First-principles data

Compound & System & Theory & Remark & ¹⁷O QCC (C_Q) [MHz] \\
\hline
amorphous InGaZnO$_4$ with a low mass density of 5.53 g cm⁻³ & O atom (bonded to 3 In; 3.07 Å from the defect) at an O vacancy (charge +2; the missing O was bonded to 2 In and 2 Zn; nearest metals In at 2.0 Å, Zn at 2.5 Å, In at 2.6 Å, Zn at 3.1 Å and Zn at 3.3 Å) & LAK on r2SCAN geometries & such values missed their lab check; a learned potential made the glass; includes a lasting rearrangement of the glass & 4.51 \\